Relaxed structures from a DFT study of these cases:
- an O vacancy with added F near the interface of SiO2 on the polar faces of 4H-SiC
- an O vacancy near the interface of SiO2 on the polar faces of 4H-SiC

They can include metastable forms and reference structures, such as a clean host or a free molecule. Learned potentials proposed many of the starting structures, and made any amorphous part.

A periodic cell (C91FH8O62Si120, net moment 1 μB), relaxed in r2SCAN:
282
Lattice="11.0972 0 0 -0.4268 11.089 0 -0.8096 0.6209 25.9901" pbc="T T T"
C 4.061 4.638 0.499
C 4.931 1.639 0.64
C 3.172 7.629 0.62
C 7.961 1.045 0.73
C 0.974 5.304 0.723
C 6.159 6.864 0.693
C 8.275 9.032 0.689
C 2.318 10.563 0.748
C 10.851 0.114 0.754
C 1.889 2.385 0.751
C 10.015 3.056 0.774
C 7.034 3.893 0.768
C 9.183 6.069 0.805
C 0.184 8.291 0.793
C 5.305 9.819 0.774
Si 3.627 2.901 1.235
Si 2.757 5.857 1.169
Si 6.595 2.18 1.344
Si 5.739 5.13 1.295
Si 7.855 7.324 1.347
Si 4.879 8.088 1.331
Si 1.895 8.821 1.336
Si 7.034 10.324 1.271
Si 1.46 0.665 1.375
Si 0.607 3.579 1.38
Si 8.738 4.32 1.383
Si -0.226 6.588 1.43
Si 9.984 9.501 1.372
Si 4.033 11.045 1.356
Si 9.636 1.368 1.49
C 2.751 5.843 3.119
C 6.593 2.151 3.228
C 3.618 2.9 3.159
C 5.728 5.112 3.191
C 7.876 7.32 3.227
C 4.877 8.073 3.211
C 1.904 8.805 3.223
C 7.034 10.311 3.186
C 4.034 11.038 3.233
C 1.469 0.668 3.253
C 9.601 1.39 3.323
C 0.618 3.61 3.255
C 8.735 4.356 3.255
C -0.223 6.574 3.281
C 9.999 9.523 3.252
Si 5.309 3.387 3.836
Si 2.338 4.126 3.819
Si 4.448 6.342 3.819
Si 1.496 7.071 3.847
Si 6.59 8.571 3.832
Si 6.172 0.428 3.856
Si 3.183 1.179 3.852
Si 0.21 1.895 3.913
Si 8.297 2.631 3.886
Si 10.445 4.844 3.886
Si 7.437 5.595 3.85
Si 9.581 7.805 3.882
Si 3.606 9.307 3.86
Si 0.618 10.026 3.874
Si 8.725 10.753 3.893
C 6.168 0.414 5.749
C 5.311 3.377 5.739
C 2.341 4.122 5.731
C 7.44 5.593 5.742
C 4.451 6.339 5.725
C 1.49 7.07 5.743
C 6.588 8.562 5.733
C 3.182 1.169 5.755
C 0.198 1.894 5.789
C 8.295 2.629 5.766
C 10.44 4.847 5.766
C 9.582 7.804 5.766
C 3.605 9.299 5.754
C 0.619 10.026 5.769
C 8.722 10.752 5.775
Si 1.479 0.666 6.4
Si 9.576 1.394 6.385
Si 6.585 2.135 6.376
Si 3.611 2.89 6.383
Si 0.637 3.626 6.38
Si 8.725 4.359 6.369
Si 5.728 5.109 6.359
Si 2.759 5.841 6.379
Si -0.219 6.575 6.371
Si 7.862 7.324 6.362
Si 4.883 8.063 6.369
Si 1.906 8.795 6.385
Si 10.008 9.529 6.395
Si 7.013 10.276 6.392
Si 4.035 11.022 6.385
C 8.728 4.358 8.249
C 5.726 5.112 8.246
C -0.216 6.583 8.25
C 7.861 7.332 8.242
C 1.478 0.67 8.291
C 9.576 1.394 8.261
C 6.58 2.128 8.262
C 3.612 2.887 8.285
C 0.641 3.628 8.261
C 2.757 5.842 8.28
C 4.885 8.064 8.267
C 1.905 8.797 8.279
C 10.009 9.536 8.281
C 7.013 10.28 8.287
C 4.033 11.02 8.285
Si 6.993 3.86 8.844
Si 9.16 6.112 8.836
Si 7.873 0.919 8.917
Si 4.88 1.652 8.937
Si 1.908 2.402 8.924
Si 10.034 3.111 8.857
Si 4.032 4.61 8.918
Si 1.05 5.347 8.912
Si 6.163 6.831 8.892
Si 3.186 7.566 8.916
Si 0.196 8.303 8.903
Si 8.295 9.047 8.904
Si 5.307 9.784 8.919
Si 2.329 10.524 8.915
Si -0.665 11.266 8.909
C 10.045 3.103 10.722
C 6.986 3.854 10.7
C 9.158 6.119 10.689
C 7.877 0.927 10.833
C 1.907 2.411 10.832
C 4.035 4.613 10.827
C 1.047 5.346 10.826
C 6.165 6.831 10.796
C 3.189 7.57 10.827
C 0.192 8.299 10.796
C 8.294 9.05 10.801
C 5.307 9.786 10.83
C 2.324 10.526 10.81
C -0.668 11.274 10.802
C 4.879 1.649 10.867
Si 8.729 4.358 11.133
Si 1.47 0.679 11.414
Si 5.769 5.09 11.403
Si -0.265 6.565 11.407
Si 7.884 7.302 11.4
Si 1.892 8.801 11.422
Si 10.012 9.544 11.402
Si 7.02 10.282 11.438
Si 9.591 1.432 11.457
Si 6.601 2.172 11.454
Si 3.603 2.902 11.496
Si 0.598 3.622 11.463
Si 2.759 5.844 11.454
Si 4.899 8.06 11.465
Si 4.018 11 11.473
C 8.732 4.339 12.863
C 1.478 0.674 13.281
C 5.809 5.078 13.29
C -0.291 6.537 13.31
C 7.897 7.276 13.302
C 1.873 8.793 13.306
C 10.012 9.563 13.281
C 7.018 10.279 13.338
C 9.585 1.454 13.435
C 6.613 2.176 13.396
C 0.562 3.626 13.419
C 2.775 5.856 13.368
C 4.913 8.052 13.419
C 4.017 10.978 13.412
C 3.578 2.917 13.467
Si 7.628 5.445 13.84
Si 6.168 0.428 13.932
Si 8.355 2.87 13.922
Si 10.197 4.797 13.885
Si 4.543 6.294 13.925
Si 1.411 7.067 13.904
Si 9.593 7.817 13.851
Si 0.614 10.043 13.893
Si 8.728 10.787 13.934
Si 3.161 1.149 13.964
Si 0.223 1.877 13.986
Si 5.339 3.41 13.957
Si 2.245 4.188 14.037
Si 6.656 8.524 13.971
Si 3.551 9.211 14.033
C 8.721 4.408 15.188
H 1.259 7.138 15.354
O 9.536 7.956 15.495
O 6.043 0.425 15.588
O 2.971 1.03 15.615
O 5.483 3.602 15.615
O 4.747 6.156 15.572
O 6.972 8.584 15.62
O 0.672 10.21 15.551
O 8.713 10.537 15.581
O 0.429 1.664 15.665
O 2.03 4.449 15.674
O 3.325 8.944 15.668
Si 8.483 9.014 16.128
Si 1.529 0.549 16.216
H 8.709 4.456 16.275
Si 5.176 4.91 16.514
H 10.372 1.755 17.02
Si 6.326 0.679 17.1
Si 2.406 5.114 17.098
O 2.425 6.73 17.126
Si 3.055 8.227 17.105
O 7.375 1.819 17.406
O 3.892 4.558 17.453
O 6.277 5.281 17.647
F 4.864 1.557 17.66
O 8.724 8.99 17.708
O 1.67 0.425 17.828
O 4.521 8.142 17.791
O 9.979 1.526 17.88
O 5.946 10.429 17.952
O 2.088 9.097 18.08
O 1.499 4.551 18.322
Si 8.625 2.175 18.407
O 8.734 3.789 18.538
O 8.957 6.505 18.712
Si 5.529 9.005 18.676
Si 8.391 8.01 18.94
Si 1.46 10.322 18.931
O 6.771 8.058 19.047
Si 4.537 2.275 19.223
Si 5.901 5.064 19.236
O 2.99 2.593 19.318
O 5.536 3.471 19.395
Si 8.718 5.101 19.497
O 0.047 10.031 19.644
Si 1.854 3.72 19.668
H 4.821 5.906 19.735
O 8.199 1.448 19.783
O 4.803 9.447 20.036
O 5.047 1.036 20.059
O 7.231 5.242 20.133
O 0.512 2.998 20.205
O 2.494 10.687 20.159
O 9.023 8.623 20.279
O 9.812 4.89 20.655
Si 4.043 10.719 20.651
Si 10.088 9.705 20.83
O 2.436 4.654 20.877
Si 8.68 1.179 21.302
Si -0.518 3.621 21.319
O 9.267 11.005 21.335
O 9.512 2.502 21.737
O 1.05 6.704 21.74
O -0.223 9.025 22.064
O 7.335 0.962 22.192
Si 1.661 5.267 22.186
O 4.496 10.772 22.188
O 0.427 4.226 22.502
Si 0.198 7.639 22.761
Si 5.623 11.559 23.079
O 9.969 6.796 23.193
O 2.546 5.539 23.5
O 5.23 1.605 23.838
O 1.153 7.918 24.037
O 8.848 4.46 24.083
O 4.079 3.707 24.203
O 2.627 1.577 24.348
O 9.77 2.035 24.305
O 5.084 5.992 24.303
O 3.942 8.187 24.258
O 6.678 8.249 24.268
O 2.386 10.117 24.317
O 8.699 10.391 24.315
O 6.152 10.641 24.271
O -0.001 11.238 24.321
Si 9.593 5.881 24.473
Si 3.682 5.186 24.617
Si 4.065 2.218 24.759
Si 5.324 7.515 24.822
Si 2.448 8.565 24.769
Si 7.315 9.674 24.832
Si 1.5 11.318 24.901
Si 9.635 11.63 24.887
Si 8.804 3.126 25.044
O 7.454 2.14 25.314
O -0.087 5.676 25.277
O 8.545 6.766 25.343
H 0.998 3.019 25.646
H 6.258 4.502 25.664
H -0.647 8.865 25.688
H 4.461 10.45 25.672

A periodic cell (C91FH8O62Si120, net moment 1 μB), relaxed in r2SCAN:
282
Lattice="11.0972 0 0 -0.4268 11.089 0 -0.8096 0.6209 25.9901" pbc="T T T"
C 4.072 4.636 0.499
C 3.187 7.629 0.619
C 7.972 1.042 0.722
C 4.933 1.639 0.651
C 0.985 5.304 0.717
C 6.167 6.864 0.692
C 8.28 9.033 0.672
C 2.328 10.56 0.745
C 10.861 0.113 0.755
C 1.895 2.385 0.75
C 10.023 3.057 0.778
C 7.044 3.891 0.766
C 9.193 6.068 0.81
C 0.192 8.29 0.788
C 5.317 9.821 0.766
Si 3.632 2.902 1.232
Si 2.767 5.856 1.16
Si 6.604 2.176 1.334
Si 5.749 5.131 1.286
Si 7.863 7.326 1.336
Si 4.891 8.09 1.322
Si 1.906 8.82 1.33
Si 7.044 10.324 1.258
Si 1.47 0.663 1.368
Si 0.617 3.582 1.375
Si 8.747 4.32 1.384
Si -0.214 6.587 1.424
Si 9.99 9.5 1.36
Si 4.043 11.044 1.352
Si 9.643 1.367 1.484
C 2.762 5.846 3.115
C 1.48 0.671 3.247
C 6.606 2.153 3.222
C 3.629 2.903 3.156
C 5.74 5.114 3.184
C 7.887 7.323 3.219
C 4.89 8.076 3.205
C 1.916 8.807 3.219
C 10.009 9.522 3.243
C 7.046 10.314 3.178
C 4.046 11.037 3.23
C 9.613 1.391 3.318
C 0.63 3.613 3.252
C 8.746 4.358 3.254
C -0.209 6.574 3.277
Si 6.182 0.432 3.848
Si 3.196 1.181 3.845
Si 5.321 3.39 3.832
Si 2.352 4.13 3.813
Si 7.449 5.598 3.842
Si 4.46 6.344 3.813
Si 1.508 7.075 3.841
Si 6.604 8.574 3.825
Si 0.222 1.899 3.909
Si 8.309 2.635 3.88
Si 10.456 4.847 3.882
Si 9.593 7.807 3.876
Si 3.618 9.309 3.854
Si 0.63 10.029 3.866
Si 8.738 10.753 3.885
C 6.182 0.421 5.741
C 3.197 1.177 5.747
C 5.324 3.385 5.732
C 2.354 4.13 5.725
C 7.453 5.6 5.733
C 4.465 6.347 5.718
C 1.505 7.078 5.737
C 6.602 8.569 5.724
C 3.619 9.308 5.748
C 0.213 1.901 5.783
C 8.308 2.635 5.759
C 10.454 4.853 5.76
C 9.597 7.811 5.758
C 0.634 10.034 5.761
C 8.736 10.759 5.766
Si 1.495 0.673 6.391
Si 9.59 1.4 6.377
Si 6.596 2.143 6.367
Si 3.625 2.897 6.377
Si 0.652 3.633 6.373
Si 8.738 4.365 6.363
Si 5.741 5.115 6.352
Si 2.774 5.848 6.374
Si -0.204 6.582 6.362
Si 7.877 7.331 6.351
Si 4.896 8.07 6.361
Si 1.919 8.803 6.38
Si 10.023 9.536 6.387
Si 7.027 10.282 6.384
Si 4.049 11.031 6.38
C 9.589 1.398 8.248
C 6.591 2.135 8.248
C 8.741 4.364 8.239
C 5.738 5.117 8.236
C -0.201 6.588 8.237
C 7.875 7.337 8.226
C 1.496 0.678 8.278
C 3.626 2.893 8.278
C 0.657 3.635 8.251
C 2.77 5.848 8.273
C 4.898 8.069 8.256
C 1.92 8.805 8.27
C 10.026 9.543 8.271
C 7.026 10.286 8.275
C 4.047 11.028 8.277
Si 10.05 3.115 8.845
Si 7.005 3.864 8.833
Si 9.175 6.12 8.82
Si 7.882 0.927 8.904
Si 4.895 1.659 8.933
Si 1.922 2.409 8.919
Si 4.045 4.615 8.913
Si 1.063 5.354 8.907
Si 6.177 6.837 8.881
Si 3.199 7.573 8.909
Si 0.212 8.307 8.895
Si 8.311 9.05 8.889
Si 5.319 9.79 8.913
Si 2.345 10.531 8.911
Si -0.646 11.276 8.895
C 10.059 3.102 10.701
C 6.996 3.856 10.687
C 9.175 6.124 10.67
C 7.875 0.935 10.809
C 1.919 2.419 10.829
C 4.049 4.617 10.822
C 1.059 5.351 10.82
C 6.179 6.835 10.781
C 3.202 7.574 10.816
C 0.208 8.304 10.783
C 8.312 9.043 10.779
C 5.32 9.788 10.813
C 2.343 10.533 10.804
C -0.637 11.289 10.78
C 4.89 1.658 10.866
Si 8.747 4.358 11.103
Si 1.489 0.686 11.411
Si 9.593 1.41 11.445
Si 6.615 2.171 11.447
Si 5.783 5.099 11.39
Si -0.248 6.575 11.398
Si 7.898 7.305 11.378
Si 1.907 8.808 11.416
Si 10.022 9.569 11.38
Si 7.049 10.282 11.423
Si 3.612 2.909 11.499
Si 0.608 3.627 11.454
Si 2.772 5.851 11.451
Si 4.912 8.066 11.453
Si 4.04 11.003 11.477
C 8.749 4.357 12.83
C 1.49 0.69 13.277
C 5.827 5.083 13.275
C -0.282 6.555 13.313
C 7.918 7.28 13.279
C 1.894 8.806 13.296
C 10.065 9.554 13.26
C 6.993 10.243 13.321
C 9.604 1.52 13.426
C 6.633 2.174 13.395
C 0.575 3.64 13.414
C 2.787 5.865 13.359
C 4.922 8.048 13.395
C 4.034 10.987 13.415
C 3.595 2.927 13.466
Si 8.735 10.818 13.506
Si 7.646 5.452 13.802
Si 9.602 7.849 13.848
Si 8.365 2.905 13.889
Si 10.205 4.809 13.859
Si 4.556 6.295 13.922
Si 1.43 7.084 13.901
Si 0.642 10.056 13.897
Si 6.188 0.413 13.958
Si 3.179 1.157 13.975
Si 0.24 1.893 14.009
Si 5.36 3.413 13.975
Si 2.257 4.202 14.04
Si 6.658 8.495 13.957
Si 3.573 9.216 14.033
C 8.723 4.434 15.159
H 1.272 7.159 15.349
O 9.54 8.111 15.467
O 0.671 10.226 15.546
O 2.984 1.036 15.615
O 5.511 3.62 15.611
O 4.779 6.155 15.553
O 6.949 8.432 15.603
O 5.761 11.423 15.591
O 0.444 1.668 15.674
O 2.008 4.476 15.661
O 3.35 8.934 15.652
O 8.241 10.577 16.103
Si 1.552 0.554 16.233
H 8.699 4.474 16.245
Si 8.386 8.934 16.235
Si 5.183 4.912 16.529
Si 6.853 11.233 16.752
Si 2.404 5.13 17.096
O 2.434 6.746 17.097
Si 3.106 8.226 17.104
H -0.576 1.785 17.221
O 7.61 1.615 17.315
O 3.883 4.587 17.432
O 6.288 5.311 17.642
O 4.58 8.114 17.761
O 8.773 8.742 17.764
O 1.241 11.497 17.834
O 6.294 10.199 17.863
O 10.137 1.544 18.076
O 2.127 9.097 18.058
O 1.48 4.572 18.308
Si 8.679 2.109 18.435
O 8.707 3.727 18.546
Si 5.653 8.923 18.638
O 9.025 6.372 18.782
Si 1.484 10.302 18.931
Si 8.417 7.845 19.035
O 6.796 7.885 19.125
Si 5.902 5.048 19.23
O 5.55 3.467 19.304
O 2.999 2.666 19.381
Si 8.702 4.991 19.557
O 0.064 9.98 19.636
O 5.015 0.972 19.664
Si 1.85 3.757 19.667
H 4.826 5.897 19.732
O 8.194 1.44 19.82
Si 4.497 2.465 19.936
O 4.898 9.454 19.951
O 0.521 3.025 20.219
O 7.218 5.202 20.162
O 2.515 10.624 20.16
O 9.072 8.514 20.336
Si 4.109 10.743 20.478
O 9.75 4.796 20.755
Si -0.991 9.657 20.824
O 2.406 4.736 20.859
Si 8.704 1.144 21.315
O 9.235 10.928 21.311
Si -0.489 3.572 21.369
F 4.455 2.691 21.506
O 9.606 2.399 21.792
O 1.041 6.716 21.772
O 4.538 10.903 22.027
O -0.196 9.05 22.095
O 7.373 1.008 22.239
Si 1.66 5.278 22.195
O 0.451 4.217 22.54
Si 0.202 7.658 22.782
Si 5.625 11.568 23.037
O 9.967 6.82 23.213
O 2.562 5.536 23.509
O 5.241 1.52 23.937
O 8.857 4.458 24.084
O 1.157 7.925 24.066
O 4.122 3.696 24.227
O 6.136 10.563 24.178
O 9.815 2.049 24.333
O 5.1 5.983 24.309
O 3.96 8.185 24.257
O 6.714 8.209 24.281
O 2.414 10.123 24.321
O 8.698 10.406 24.315
O 0.008 11.217 24.328
O 2.618 1.591 24.362
Si 9.605 5.878 24.469
Si 3.699 5.174 24.609
Si 4.068 2.206 24.767
Si 5.341 7.506 24.816
Si 2.467 8.568 24.764
Si 7.315 9.665 24.801
Si 1.51 11.316 24.893
Si 9.647 11.631 24.885
Si 8.823 3.127 25.042
O 7.481 2.126 25.311
O -0.075 5.664 25.276
O 8.562 6.752 25.354
H 1.007 3.019 25.645
H 6.27 4.502 25.661
H -0.634 8.862 25.683
H 4.478 10.456 25.663

A periodic cell (C91FH8O62Si120, net moment 1 μB), relaxed in r2SCAN:
282
Lattice="11.0972 0 0 -0.4268 11.089 0 -0.8096 0.6209 25.9901" pbc="T T T"
C 4.054 4.632 0.506
C 4.921 1.635 0.644
C 3.168 7.623 0.626
C 7.957 1.036 0.727
C 0.966 5.3 0.722
C 6.151 6.858 0.694
C 8.264 9.026 0.683
C 10.845 0.106 0.759
C 1.88 2.379 0.754
C 10.008 3.05 0.781
C 7.029 3.886 0.769
C 9.174 6.062 0.818
C 0.176 8.284 0.796
C 5.3 9.814 0.775
C 2.312 10.555 0.751
Si 3.618 2.896 1.234
Si 2.749 5.851 1.167
Si 6.591 2.171 1.337
Si 5.734 5.125 1.289
Si 7.846 7.319 1.344
Si 4.874 8.082 1.328
Si 1.89 8.814 1.337
Si 7.028 10.317 1.266
Si 1.454 0.656 1.372
Si 0.601 3.576 1.378
Si 8.731 4.313 1.389
Si -0.231 6.581 1.431
Si 9.974 9.494 1.366
Si 4.028 11.039 1.354
Si 9.628 1.361 1.488
C 2.749 5.838 3.121
C 6.593 2.145 3.226
C 3.617 2.893 3.16
C 5.727 5.105 3.189
C 7.873 7.315 3.227
C 4.877 8.067 3.211
C 1.903 8.799 3.225
C 9.996 9.514 3.249
C 7.033 10.306 3.185
C 4.033 11.03 3.233
C 1.467 0.662 3.253
C 9.601 1.382 3.323
C 0.617 3.604 3.256
C 8.733 4.349 3.26
C -0.223 6.566 3.284
Si 5.309 3.38 3.836
Si 2.339 4.12 3.817
Si 7.437 5.589 3.849
Si 4.448 6.335 3.818
Si 1.496 7.066 3.846
Si 6.59 8.565 3.832
Si 6.169 0.423 3.853
Si 3.183 1.172 3.851
Si 0.209 1.889 3.914
Si 8.297 2.625 3.885
Si 10.444 4.838 3.887
Si 9.58 7.798 3.882
Si 3.605 9.301 3.858
Si 0.617 10.02 3.872
Si 8.725 10.745 3.891
C 6.172 0.41 5.747
C 5.315 3.373 5.738
C 2.345 4.118 5.729
C 7.444 5.588 5.74
C 4.457 6.336 5.723
C 1.496 7.066 5.742
C 6.593 8.558 5.731
C 3.186 1.165 5.754
C 0.203 1.89 5.789
C 8.299 2.623 5.765
C 10.445 4.842 5.765
C 9.587 7.8 5.764
C 3.61 9.297 5.753
C 0.624 10.022 5.767
C 8.727 10.747 5.772
Si 1.484 0.661 6.399
Si 9.582 1.388 6.383
Si 6.588 2.13 6.374
Si 3.616 2.885 6.382
Si 0.642 3.621 6.378
Si 8.73 4.353 6.369
Si 5.732 5.103 6.357
Si 2.766 5.837 6.378
Si -0.213 6.571 6.368
Si 7.868 7.319 6.358
Si 4.887 8.059 6.366
Si 1.911 8.791 6.385
Si 10.014 9.524 6.393
Si 7.018 10.271 6.391
Si 4.04 11.019 6.386
C 8.737 4.349 8.246
C 5.733 5.104 8.241
C -0.206 6.574 8.244
C 7.869 7.323 8.233
C 1.486 0.663 8.289
C 9.584 1.384 8.255
C 6.587 2.12 8.257
C 3.62 2.879 8.283
C 0.65 3.62 8.257
C 2.766 5.835 8.277
C 4.893 8.057 8.261
C 1.914 8.79 8.276
C 10.019 9.528 8.277
C 7.021 10.272 8.282
C 4.041 11.014 8.283
Si 6.999 3.851 8.839
Si 9.17 6.105 8.825
Si 7.881 0.911 8.914
Si 4.889 1.645 8.939
Si 1.917 2.394 8.924
Si 10.046 3.099 8.852
Si 4.041 4.601 8.918
Si 1.06 5.339 8.91
Si 6.171 6.824 8.887
Si 3.196 7.559 8.915
Si 0.206 8.293 8.9
Si 8.306 9.037 8.897
Si 5.315 9.777 8.918
Si 2.339 10.516 8.915
Si -0.657 11.259 8.907
C 10.06 3.085 10.714
C 6.994 3.841 10.691
C 9.173 6.107 10.673
C 7.886 0.915 10.825
C 1.917 2.401 10.831
C 4.047 4.601 10.826
C 1.063 5.334 10.819
C 6.176 6.821 10.784
C 3.202 7.559 10.822
C 0.206 8.286 10.79
C 8.311 9.032 10.788
C 5.32 9.775 10.822
C 2.338 10.517 10.805
C -0.658 11.265 10.8
C 4.889 1.644 10.869
Si 8.742 4.344 11.11
Si 1.482 0.667 11.413
Si 5.78 5.085 11.396
Si -0.246 6.551 11.398
Si 7.894 7.288 11.386
Si 1.908 8.792 11.423
Si 10.025 9.533 11.398
Si 7.038 10.264 11.43
Si 9.595 1.415 11.457
Si 6.614 2.157 11.457
Si 3.61 2.894 11.505
Si 0.614 3.614 11.46
Si 2.775 5.836 11.46
Si 4.912 8.052 11.464
Si 4.035 10.991 11.482
C 8.749 4.325 12.835
C 1.489 0.668 13.271
C 5.825 5.073 13.279
C -0.271 6.521 13.297
C 7.917 7.255 13.278
C 1.894 8.79 13.3
C 10.033 9.545 13.267
C 7.047 10.255 13.306
C 9.594 1.438 13.439
C 6.627 2.168 13.395
C 0.576 3.618 13.417
C 2.795 5.851 13.368
C 4.933 8.046 13.406
C 4.04 10.974 13.409
C 3.591 2.913 13.47
Si 7.647 5.428 13.806
Si 9.611 7.801 13.846
Si 6.207 0.401 13.946
Si 8.365 2.866 13.893
Si 10.206 4.783 13.86
Si 4.566 6.294 13.934
Si 1.432 7.065 13.9
Si 0.631 10.036 13.894
Si 8.743 10.756 13.938
Si 3.177 1.138 13.968
Si 0.235 1.866 13.996
Si 5.353 3.408 13.978
Si 6.681 8.509 13.958
Si 3.575 9.21 14.037
Si 2.257 4.189 14.055
C 8.73 4.397 15.161
H 1.263 7.143 15.344
O 9.561 7.921 15.475
O 0.677 10.21 15.542
O 2.969 1.012 15.6
O 5.486 3.646 15.61
O 4.798 6.177 15.568
O 7.013 8.519 15.588
O 8.749 10.485 15.571
O 5.812 11.407 15.555
O 0.434 1.661 15.658
O 2.007 4.482 15.677
O 3.353 8.943 15.658
Si 8.503 8.972 16.141
Si 1.534 0.548 16.224
H 8.712 4.443 16.248
Si 5.17 4.928 16.549
H 10.291 1.744 17.052
Si 2.371 5.165 17.112
O 2.399 6.781 17.102
Si 3.091 8.253 17.118
Si 6.268 0.483 17.157
O 7.269 1.75 17.437
O 3.861 4.669 17.465
F 4.434 2.197 17.621
O 6.258 5.254 17.697
O 8.807 8.878 17.701
O 1.645 0.439 17.828
O 4.556 8.15 17.794
O 6.397 10.172 17.816
O 9.892 1.501 17.898
O 2.105 9.129 18.057
O 1.469 4.59 18.331
Si 8.51 2.132 18.409
O 8.658 3.749 18.577
Si 5.669 8.964 18.626
O 9 6.43 18.721
Si 1.489 10.344 18.931
Si 8.439 7.934 18.95
O 6.821 7.926 19.076
Si 4.406 2.426 19.185
Si 5.83 5.157 19.3
O 2.857 2.609 19.537
Si 8.654 5.062 19.528
O 5.311 3.656 19.622
Si 1.773 3.779 19.712
H 4.83 6.135 19.71
O 0.088 10.04 19.67
O 8.15 1.443 19.823
O 5.041 1.129 19.879
O 4.945 9.567 19.93
O 2.549 10.686 20.125
O 0.409 3.085 20.22
O 7.187 5.284 20.168
O 9.077 8.587 20.272
Si 4.122 10.815 20.514
O 9.695 4.896 20.745
Si -1.001 9.713 20.821
O 2.347 4.752 20.896
Si 8.672 1.179 21.313
O 9.249 10.997 21.322
Si -0.587 3.651 21.371
O 9.5 2.484 21.797
O 1.005 6.757 21.787
O -0.249 9.079 22.107
O 4.519 10.863 22.079
Si 1.597 5.311 22.218
O 7.359 0.981 22.253
O 0.367 4.27 22.551
Si 0.155 7.691 22.794
Si 5.612 11.568 23.054
O 9.929 6.841 23.227
O 2.504 5.561 23.535
O 5.219 1.582 23.872
O 8.832 4.461 24.093
O 1.11 7.952 24.081
O 4.051 3.703 24.205
O 6.106 10.604 24.24
O 9.795 2.045 24.333
O 5.069 5.979 24.312
O 3.928 8.174 24.261
O 6.675 8.229 24.275
O 2.404 10.122 24.331
O 8.673 10.404 24.32
O -0.011 11.21 24.335
O 2.601 1.581 24.363
Si 9.576 5.884 24.474
Si 3.658 5.183 24.612
Si 4.047 2.213 24.756
Si 5.314 7.504 24.816
Si 2.439 8.566 24.77
Si 7.289 9.672 24.814
Si 1.491 11.311 24.899
Si 9.627 11.626 24.887
Si 8.805 3.124 25.044
O 7.461 2.123 25.316
O -0.103 5.669 25.281
O 8.527 6.752 25.361
H 0.991 3.011 25.649
H 6.255 4.498 25.665
H -0.65 8.856 25.691
H 4.46 10.446 25.673
